Calculated properties

Within GGA-PBEsol, Ni15Sn4Sb [P4/mmm] is found to have a G_VRH of 90.42 GPa, an isotropic Young's modulus in the Voigt–Reuss–Hill (VRH) scheme of 234.4 GPa, a c11 of 286.9 GPa, a c12 of 143.0 GPa, a c13 of 145.1 GPa and a c33 of 284.7 GPa. WCoRh7 [Fmm2] was studied in MACE-MPA-0 (machine-learned potential), where its G_VRH equals 143.0 GPa, its isotropic Young's modulus in the Voigt–Reuss–Hill (VRH) scheme equals 364.4 GPa, its ω_max(Γ) of the simulation cell equals 223.7 cm^-1, its Poisson's ratio (Hill) equals 0.274, its polycrystalline P-wave velocity equals 6.034 km/s and its speed of sound (shear waves, polycrystal) equals 3.366 km/s.